When atomic chlorine on the bare Re(0001) surface (coverage 0.95 per nm²) is calculated with RPBE, the shortest bond from adsorbate Cl to surface Re is 2.55 Å.